First-principles data

ordered Ga$_{0.75}$Al$_{0.25}$P in P-43m, strontium dopant on a gallium site, ordered phase of the alloy; HSE; minimum Sr–P interatomic distance in charge state 0: 2.77 Å; off-center distance of the Sr dopant, charge state 0: 0.42 Å; minimum Sr–P interatomic distance in charge state -1: 2.75 Å; off-center distance of the Sr dopant, charge state -1: 0.12 Å
GaAl3P4 in P-43m, Sr on Al's site, an ordered alloy; DD-RSH-CAM; minimum Sr–P interatomic distance in charge state +1: 2.82 Å; off-center distance of the Sr dopant, charge state +1: 0.50 Å; minimum Sr–P interatomic distance in charge state 0: 2.78 Å; off-center distance of the Sr dopant, charge state 0: 0.41 Å; minimum Sr–P interatomic distance in charge state -1: 2.77 Å; off-center distance of the Sr dopant, charge state -1: 0.08 Å